near-interface H interstitial in HfSiO4/Si(001), 0.2 Å into the amorphous HfSiO4 from interface 1, the upper (001) face of Si against HfSiO4, bonded to 1 Hf + 1 Si at charge +1, bonded to 1 Si at charge -1 by HSE06 (remark: one site in one model; its rebonding leaves an atom further out short of a bond; this method missed its lab check) → Fermi contact coupling of 29Si at the atom carrying the most spin, charge state 0 -381.0 MHz
a Si vacancy with added H near the interface of pseudomorphic Si0.5Ge0.5 on Si(001), 3.4 Å into the Si from interface 1 by HSE06 (remark: one site in one model; this method missed its lab check) → Fermi contact coupling of 29Si at the atom carrying the most spin, charge state 0 -283.0 MHz